Task: estimate the r2SCAN+rVV10 result for the MoTiC(11-20) surface (P3m1, No. 156) (d_slab = 7.5 Å).
Answer: electronic DOS in a window of about ±0.2 eV centered on the Fermi energy 0.724 states/eV per atom

Task: estimate the HSE06@PBE result for the (010) surface of cotunnite (PbCl2) (Pnma) (6.7 Å film).
Answer: electron affinity 4.23 eV

Task: estimate the r2SCAN+rVV10 result for Si5GeN8 (I-4, No. 82).
Answer: computed band gap 4.24 eV

Q: What does DFT-PBEsol give for GaSnTe2 (P4/mmm)?
A: The electronic DOS in a window of about ±0.4 eV centered on the Fermi energy is 0.473 states/eV per atom.